LaRhPt4 (space group Cmmm) by r²SCAN → ratio of absorption cross-section to particle volume for a small sphere suspended in water at wavelengths of 400 to 700 nm 13 μm²/μm³, ratio of absorption cross-section to particle volume for a small sphere suspended in water at wavelengths of 700 to 1350 nm 3.7 μm²/μm³
Sr2NiPt3Sn4 (space group P-4m2) by r²SCAN → ratio of absorption cross-section to particle volume for a small sphere suspended in water at wavelengths of 400 to 700 nm 31 μm²/μm³, ratio of absorption cross-section to particle volume for a small sphere suspended in water at wavelengths of 700 to 1350 nm 5.5 μm²/μm³
Ba2Pd4InBi3 (space group P-4m2) by r2SCAN+rVV10 → ratio of absorption cross-section to particle volume for a small sphere suspended in water at wavelengths of 400 to 700 nm 28 μm²/μm³, ratio of absorption cross-section to particle volume for a small sphere suspended in water at wavelengths of 700 to 1350 nm 6.8 μm²/μm³
Ni2CuZn5 (space group I4/mmm) by r²SCAN → ratio of absorption cross-section to particle volume for a small sphere suspended in water at wavelengths of 400 to 700 nm 16 μm²/μm³, ratio of absorption cross-section to particle volume for a small sphere suspended in water at wavelengths of 700 to 1350 nm 5.5 μm²/μm³
tetragonal Y$_{3}$HfGa$_{12}$ (space group P4/mmm, tetragonal) by r²SCAN → ratio of absorption cross-section to particle volume for a small sphere suspended in water at wavelengths of 400 to 700 nm 10 μm²/μm³, ratio of absorption cross-section to particle volume for a small sphere suspended in water at wavelengths of 700 to 1350 nm 3.8 μm²/μm³
orthorhombic La$_{2}$Sn$_{3}$Bi$_{3}$ (space group Pmmm, orthorhombic) by r2SCAN+rVV10 → ratio of absorption cross-section to particle volume for a small sphere suspended in water at wavelengths of 400 to 700 nm 14 μm²/μm³, ratio of absorption cross-section to particle volume for a small sphere suspended in water at wavelengths of 700 to 1350 nm 3.5 μm²/μm³
orthorhombic Zr$_{2}$TaZn (space group Pmmm, orthorhombic) by r²SCAN → ratio of absorption cross-section to particle volume for a small sphere suspended in water at wavelengths of 400 to 700 nm 14 μm²/μm³, ratio of absorption cross-section to particle volume for a small sphere suspended in water at wavelengths of 700 to 1350 nm 4.3 μm²/μm³
PdCu3Al4 (space group P4/mmm) by r²SCAN → ratio of absorption cross-section to particle volume for a small sphere suspended in water at wavelengths of 400 to 700 nm 11 μm²/μm³, ratio of absorption cross-section to particle volume for a small sphere suspended in water at wavelengths of 700 to 1350 nm 3.5 μm²/μm³